crystal; system; functional; remark; result
surface reaction NH3(ads) → NH2(ads) + H(ads) on Cp-covered Mo(110) (1.7 Cp nm⁻²); A = 1.75 nm²; harmonic transition-state theory on optB88-vdW//rev-vdW-DF2; the same calculation in rev-vdW-DF2 missed its lab check on clean surfaces' barriers; "log10(kf/s⁻¹) at 200 °C 5.3; log10(kf/s⁻¹) at 300 °C 6.5; log10(kf/s⁻¹) at 400 °C 7.3; log10 of the reverse rate coefficient in s⁻¹ per surface site at 300 °C, for unit coverages of the reacting species -1.5"
the reaction Al(N(CH3)2)Br* → Al(N(CH3)2)* + Br* on Al-terminated Al3Ta(110); -; harmonic transition-state theory on r²SCAN+rVV10//rev-vdW-DF2; the same calculation in rev-vdW-DF2 missed its lab check on barriers; "log10(kf/s⁻¹) at 200 °C 4.1; log10(kf/s⁻¹) at 300 °C 5.8; log10(kf/s⁻¹) at 400 °C 6.8; log10 of the reverse rate coefficient in s⁻¹ per surface site at 300 °C, for unit coverages of the reacting species 13.1"
reaction Mo(CH3NCH2)* → Mo* + CH3NCH2* on Mo/N-terminated β-Mo2N(001); -; harmonic transition-state theory on r²SCAN+rVV10//rev-vdW-DF2; "the same calculation in rev-vdW-DF2 missed its lab check on barriers; the barrier may be too low, as DFT didn't follow the whole path"; "log10(kf/s⁻¹) at 200 °C 4.7; log10(kf/s⁻¹) at 300 °C 6.3; log10(kf/s⁻¹) at 400 °C 7.4; log10 of the reverse rate coefficient in s⁻¹ per surface site at 300 °C, for unit coverages of the reacting species 7.6"
reaction AlH3(N(CH3)3)* → AlH2(N(CH3)3)* + H* on Ru(0001) precovered with 13.8 Al per nm²; A = 1.02 nm²; harmonic transition-state theory on r²SCAN+rVV10//rev-vdW-DF2; "the same calculation in rev-vdW-DF2 missed its lab check on clean surfaces' barriers; an adsorbed state may be short-lived; the surface itself rearranges; no saddle, as the path falls straight to the products; may be too fast, as any rise to the separated fragments isn't counted; further bonds break past the saddle"; "log10(kf/s⁻¹) at 200 °C 13.0; log10(kf/s⁻¹) at 300 °C 13.1; log10(kf/s⁻¹) at 400 °C 13.1"
process Hf(NH2)Br(a) → Hf(HBr)(NH)(a) at the Hf/N-terminated HfN(100) surface; -; harmonic transition-state theory on RPBE//rev-vdW-DF2; "the program warned about an electronic state; probably too high; only an estimate, as no saddle converged"; "log10(kf/s⁻¹) at 200 °C -13.0; log10(kf/s⁻¹) at 300 °C -8.1; log10(kf/s⁻¹) at 400 °C -4.7"
RhF6(ad) + SiCl3(ad) → RhF5(ad) + SiCl3F(ad) on RhSi(011) (MnP prototype, Si termination, b < a < c); -; harmonic transition-state theory on r²SCAN+rVV10//rev-vdW-DF2; "the same calculation in rev-vdW-DF2 missed its lab check on barriers; no saddle, as the path falls straight to the products; further bonds break past the saddle"; "log10 of the forward rate constant in site⁻¹ s⁻¹ at 200 °C and unit coverages 3.1; log10 of the forward rate constant in site⁻¹ s⁻¹ at 300 °C and unit coverages 4.6; log10 of the forward rate constant in site⁻¹ s⁻¹ at 400 °C and unit coverages 5.6; log10 of the reverse rate coefficient in s⁻¹ per surface site at 300 °C, for unit coverages of the reacting species -11.5"
the reaction CH3CC* → CH2CC* + H* on Si-terminated C49-TiSi2(021) (axes a < c < b); -; harmonic transition-state theory on optB88-vdW//rev-vdW-DF2; the same calculation in rev-vdW-DF2 missed its lab check on barriers; "log10(kf/s⁻¹) at 200 °C 1.6; log10(kf/s⁻¹) at 300 °C 3.5; log10(kf/s⁻¹) at 400 °C 4.8; log10 of the reverse rate coefficient in s⁻¹ per surface site at 300 °C, for unit coverages of the reacting species 4.5"
H-transfer step from adsorbed CH3CH2CHC to the Rh(211) surface, CH3CH2CHC* → CH3CHCHC* + H*; -; harmonic transition-state theory on optB88-vdW//rev-vdW-DF2; the same calculation in rev-vdW-DF2 missed its lab check on barriers; "log10(kf/s⁻¹) at 200 °C 10.9; log10(kf/s⁻¹) at 300 °C 11.1; log10(kf/s⁻¹) at 400 °C 11.4; log10 of the reverse rate coefficient in s⁻¹ per surface site at 300 °C, for unit coverages of the reacting species 6.8"
the reaction SiClI* → SiCl* + I* on Si-terminated IrSi(011) (axes b < a < c); -; harmonic transition-state theory on rev-vdW-DF2; "this method missed its lab check on barriers; no saddle, as the path falls straight to the products"; "log10(kf/s⁻¹) at 200 °C 9.2; log10(kf/s⁻¹) at 300 °C 9.8; log10(kf/s⁻¹) at 400 °C 10.2; log10 of the reverse rate coefficient in s⁻¹ per surface site at 300 °C, for unit coverages of the reacting species 10.1"
dissociation of adsorbed CH3C into CH2C* and H* on Si-terminated t-MoSi2(112) (tetragonal); -; harmonic transition-state theory on r²SCAN+rVV10//rev-vdW-DF2; the same calculation in rev-vdW-DF2 missed its lab check on barriers; "log10(kf/s⁻¹) at 200 °C -0.2; log10(kf/s⁻¹) at 300 °C 2.1; log10(kf/s⁻¹) at 400 °C 3.7"
H-transfer step from adsorbed H2O2 to the Ir(111) surface, H2O2* → OOH* + H*; -; harmonic transition-state theory on r²SCAN+rVV10//rev-vdW-DF2; "the same calculation in rev-vdW-DF2 missed its lab check on barriers; further bonds break past the saddle"; "log10(kf/s⁻¹) at 200 °C 7.6; log10(kf/s⁻¹) at 300 °C 8.4; log10(kf/s⁻¹) at 400 °C 9.0; log10 of the reverse rate coefficient in s⁻¹ per surface site at 300 °C, for unit coverages of the reacting species 6.8; log10 of the reactive sticking coefficient at 300 °C -0.4"
the reaction CHNH* → CH* + NH* on Si/Ti-terminated Ti5Si3(0001); -; harmonic transition-state theory on RPBE//rev-vdW-DF2; "its magnetic state may differ from rev-vdW-DF2's; the program warned about an electronic state"; "log10(kf/s⁻¹) at 200 °C 3.4; log10(kf/s⁻¹) at 300 °C 5.2; log10(kf/s⁻¹) at 400 °C 6.4"
cleavage of hydrogen from surface-bound CH3CCH, with CH3CC and H both staying adsorbed, on TaSi2(10-12) terminated by silicon; -; harmonic transition-state theory on r²SCAN+rVV10//rev-vdW-DF2; "the same calculation in rev-vdW-DF2 missed its lab check on barriers; the surface itself rearranges"; "log10(kf/s⁻¹) at 200 °C 3.9; log10(kf/s⁻¹) at 300 °C 5.6; log10(kf/s⁻¹) at 400 °C 6.8; log10 of the reverse rate coefficient in s⁻¹ per surface site at 300 °C, for unit coverages of the reacting species 3.8; log10 of the reactive sticking coefficient at 300 °C 0.0"
the reaction CH3NH* → CH3N* + H* on Ni(111); -; harmonic transition-state theory on rev-vdW-DF2; this method missed its lab check on barriers; "log10(kf/s⁻¹) at 200 °C 8.9; log10(kf/s⁻¹) at 300 °C 9.7; log10(kf/s⁻¹) at 400 °C 10.3; log10 of the reverse rate coefficient in s⁻¹ per surface site at 300 °C, for unit coverages of the reacting species 3.7"
the reaction C2H5* → C2H4* + H* on Al/Ni-terminated NiAl(110) precovered with 4.3 CN per nm²; 0.94 nm² cell; harmonic transition-state theory on optB88-vdW//rev-vdW-DF2; "the same calculation in rev-vdW-DF2 missed its lab check on clean surfaces' barriers; the search may have missed a lower arrangement of the layer"; "log10(kf/s⁻¹) at 200 °C 4.9; log10(kf/s⁻¹) at 300 °C 6.3; log10(kf/s⁻¹) at 400 °C 7.2; log10 of the reverse rate coefficient in s⁻¹ per surface site at 300 °C, for unit coverages of the reacting species 7.5"
the reaction Cu(Cp)* + H* → Cu* + CpH* on Cu(111); -; harmonic transition-state theory on optB88-vdW//rev-vdW-DF2; "the same calculation in rev-vdW-DF2 missed its lab check on barriers; only an estimate, as no saddle converged"; "log10 of the forward rate constant in site⁻¹ s⁻¹ at 200 °C and unit coverages 0.2; log10 of the forward rate constant in site⁻¹ s⁻¹ at 300 °C and unit coverages 2.5; log10 of the forward rate constant in site⁻¹ s⁻¹ at 400 °C and unit coverages 4.1; log10 of the reverse rate coefficient in s⁻¹ per surface site at 300 °C, for unit coverages of the reacting species 8.1"
TiCl3* → TiCl2* + Cl* on Si-terminated TiSi(210) (b < c < a); -; harmonic transition-state theory on RPBE//rev-vdW-DF2; -; "log10(kf/s⁻¹) at 200 °C 5.5; log10(kf/s⁻¹) at 300 °C 6.8; log10(kf/s⁻¹) at 400 °C 7.7; log10 of the reverse rate coefficient in s⁻¹ per surface site at 300 °C, for unit coverages of the reacting species 8.7"
SiCl2N(CH3)2 dissociation into N(CH3)2 and SiCl2 on the Ni-terminated (100) surface of δ-Ni2Si (lattice axes b < a < c); -; harmonic transition-state theory on r²SCAN+rVV10//rev-vdW-DF2; the same calculation in rev-vdW-DF2 missed its lab check on barriers; "log10(kf/s⁻¹) at 200 °C 2.3; log10(kf/s⁻¹) at 300 °C 4.3; log10(kf/s⁻¹) at 400 °C 5.6; log10 of the reverse rate coefficient in s⁻¹ per surface site at 300 °C, for unit coverages of the reacting species 6.4"
the reaction HCHO* → HCO* + H* on Al-terminated RuAl(100); -; harmonic transition-state theory on r²SCAN+rVV10//rev-vdW-DF2; the same calculation in rev-vdW-DF2 missed its lab check on barriers; "log10(kf/s⁻¹) at 200 °C 4.6; log10(kf/s⁻¹) at 300 °C 6.0; log10(kf/s⁻¹) at 400 °C 7.0; log10 of the reverse rate coefficient in s⁻¹ per surface site at 300 °C, for unit coverages of the reacting species 11.7; log10 of the reactive sticking coefficient at 300 °C 0.0"
the reaction Al(N(CH3)2)2* + TiCl4* → Al(N(CH3)2)2Cl* + TiCl3* on Al-terminated Al3Ti(110); -; harmonic transition-state theory on r²SCAN+rVV10//rev-vdW-DF2; the same calculation in rev-vdW-DF2 missed its lab check on barriers; "log10 of the forward rate constant in site⁻¹ s⁻¹ at 200 °C and unit coverages 4.3; log10 of the forward rate constant in site⁻¹ s⁻¹ at 300 °C and unit coverages 5.8; log10 of the forward rate constant in site⁻¹ s⁻¹ at 400 °C and unit coverages 6.8"
reaction cyclo[CCCHCHCH]* → CCHCHCHC* on Al/Sc-terminated Al3Sc(111); -; harmonic transition-state theory on optB88-vdW//rev-vdW-DF2; the same calculation in rev-vdW-DF2 missed its lab check on barriers; "log10(kf/s⁻¹) at 200 °C 2.3; log10(kf/s⁻¹) at 300 °C 4.3; log10(kf/s⁻¹) at 400 °C 5.8; log10 kb(300 °C) in s⁻¹, backward reaction 9.4"
reaction Ru(C6H6)(chd)* → Ru(cyclo[CH2CHCHCHCHCH])(C6H6)* + H* on Ru/Si-terminated CsCl-type RuSi(110); chd: 1,3-cyclohexadiene; harmonic transition-state theory on RPBE//rev-vdW-DF2; the reactant is unbound in this method, so this means little; "log10(kf/s⁻¹) at 200 °C 3.0; log10(kf/s⁻¹) at 300 °C 4.5; log10(kf/s⁻¹) at 400 °C 5.6"
breakdown of Co(PF3)4 already adsorbed on Co/Si-terminated CoSi(100) into Co(PF3)3* and PF3*; -; harmonic transition-state theory on optB88-vdW//rev-vdW-DF2; "the same calculation in rev-vdW-DF2 missed its lab check on barriers; the path may rise further; only an estimate, as no saddle converged"; "log10(kf/s⁻¹) at 200 °C 8.1; log10(kf/s⁻¹) at 300 °C 8.7; log10(kf/s⁻¹) at 400 °C 9.0; log10 of the reverse rate coefficient in s⁻¹ per surface site at 300 °C, for unit coverages of the reacting species -11.0"
reaction CH3C* → CH3* + C* on Al-terminated θ-CuAl2(001); -; harmonic transition-state theory on rev-vdW-DF2; this method missed its lab check on barriers; "log10(kf/s⁻¹) at 200 °C -7.1; log10(kf/s⁻¹) at 300 °C -3.5; log10(kf/s⁻¹) at 400 °C -0.9; log10 of the reverse rate coefficient in s⁻¹ per surface site at 300 °C, for unit coverages of the reacting species 0.4"